Simulation summary

1. amorphous Si43Y26Al24B7 oxide: r²SCAN with HSE06's shift (remark: a learned potential made the glass) theoretical Tauc gap 6.41 eV, refractive index at 633 nm 1.673
2. amorphous SiC3.545 (density 2.714 g/cm³): r²SCAN+rVV10 (remark: a learned potential made the glass) Young's modulus 290 GPa, mean bond length 1.694 Å, formation energy 0.549 eV/atom, pressure 0.20 GPa